First-principles data

When the reaction HCl(g) → Cl(surface) + 1/2 H2(g) on clean ZrN(100) surface after uptake of 9.5 Cl atoms/nm² (lateral cell area of 0.84 nm²) is calculated with RPBE//r2SCAN+rVV10 (remark: not checked against measurements), the avg. reaction energy, zero to current coverage is -1.26 eV.

We ran HSE06-D3(BJ)//r2SCAN+rVV10 on the reaction GeH3SiH3(g) + H* → GeH3* + SiH4(g) (exchange with a surface group; the molecule's Ge atom gives one of its own H atoms to the leaving group, and takes the surface's) at a surface Si atom on hydrogen-terminated Si(110) surface (periodic cell with a 1.25 nm² cross section) (remark: not checked against measurements; the saddle covers only part of the step) and found that its activation energy from the adsorbed state is 1.50 eV, its TS energy relative to isolated reactants is 1.17 eV, its reverse barrier height measured from the adsorbed product state is 1.71 eV and its overall activation energy (maximum energy increase from any state to any later state, including desorption) is 1.50 eV.

We ran TASK on C substituting for Si near the SiO₂/4H-SiC interfaces on the (0001) and (000-1) faces, model 3 (1.6 Å from the SiO₂/4H-SiC(000-1) interface (C face, interface 2), on the SiC side, site bonded to 4 C) (remark: one site in one model; a metastable level in HSE06; includes a wider rearrangement of the stack; the same calculation in HSE06 missed its lab check) and found that its (-1/-2) charge transition level above the VBM of 4H-SiC is 2.70 eV.

When S incorporated on the O sublattice neighboring Ca incorporated on the Hf sublattice in baddeleyite-type HfO₂ (charge -1, spin 1/2, on the O site with 3 Hf at a mean 2.08 Å, about C1 symmetry, nucleus: O with 3 Hf at 2.05 to 2.25 Å and 1 S at 2.35 Å, 2.35 Å from the atom with the most spin) is calculated with PBEsol on HSE06 geometries (remark: this charge is never the stable one), the ¹⁷O isotropic hyperfine coupling constant is -38.4 MHz, the uniaxial hyperfine constant b of the oxygen-17 nucleus (A∥ = a + 2b) is -40.7 MHz, the ¹⁷O quadrupolar coupling constant C_Q is -2.67 MHz and the N↑ − N↓ in the atom's Voronoi cell is 0.256 electrons.

We ran DFT (r2SCAN) on interstitial Li neighboring B incorporated on the Si sublattice in quartz (SiO₂) [P3₂21, trigonal] (minimum-energy configuration at every charge state) (remark: the supercell may bias an open shell's anisotropy; not checked against measurements) and found that its lowest principal value of the elastic dipole tensor for q = +1, E_F = E_VBM (positive = expansive) is -4.0 eV, its intermediate principal double-force moment of the defect (elastic dipole, positive = expansive), charge +1, Fermi level at the top of the valence band is -2.4 eV and its highest principal component of the elastic dipole tensor, P_max (charge state +1, Fermi level at the valence band maximum, positive for expansion of the host) is 6.0 eV.

When the oxygen vacancy with added NH near the interface of monoclinic HfO₂(001) on amorphous SiO₂ (within monoclinic HfO₂, 0.2 Å away from interface no. 1) is calculated with DFT (r2SCAN) (remark: one site in one model; this method missed its lab check), the r(N-H) at charge 0 is 1.018 Å, the nitrogen–hydrogen harmonic stretching wavenumber, charge state 0 is 3470 1/cm, the N-H stretching-mode wavenumber including anharmonicity, charge state 0 is 3324 1/cm, the harmonic N-D stretching-mode wavenumber in the 0 charge state is 2536 1/cm and the N-D stretch frequency including anharmonicity, defect charge 0 is 2457 1/cm.

We ran DD-r2SCAN on F incorporated on the O sublattice neighboring Ca incorporated on the Al sublattice in sapphire (Al₂O₃) (minimum-energy configuration at every charge state) (remark: not checked against measurements) and found that its (0/2−) CTL above the VBM is 9.00 eV, its dε(0/-2)/dP, referenced to the VBM is 16 meV/GPa and its ∂(E_CBM − ε(0/-2))/∂P is 34 meV/GPa.

We ran LAK on r2SCAN geometries on CdTe (F-43m) with Al on 6.25% of the Cd sites (9.0×10²⁰ cm⁻³) (periodic array of neutral dopants, at the undoped r2SCAN+rVV10 lattice, no spin-orbit coupling) (remark: not checked against measurements) and found that its ratio of free-electron concentration to dopant concentration is 1.